First-principles data

Within DFT-LDA, a sheet of CrAlBr6 is found to have a largest spin moment on one atom of 3.175 μB. Within hybrid DFT (HSE06), a sheet of GeBi2STe3 (+3% uniaxial strain in its plane, at right angles to a shortest lattice vector) (remark: doubtful: the k-points may have missed a band edge, or a crossing of bands) is found to have a calculated band gap of 0.41 eV. Pt2Si [I4/mmm] (+3.6% uniaxial strain along [100]) was studied in DFT (PBEsol), where its density of states within about 0.2 eV of the Fermi level equals 0.274 states/eV per atom, its mean Fermi velocity equals 9.593 10⁵ m/s, its energy relative to the unstrained cell equals 9.522 meV/atom and its uniaxial stress, positive in tension equals 5.767 GPa. Within PET-MAD-S 1.6 (machine-learned potential), tetragonal Ti-Ru-Al compound TiRu<sub>2</sub>Al [P4/mmm, no. 123] is found to have an energy of formation of -0.80 eV per atom.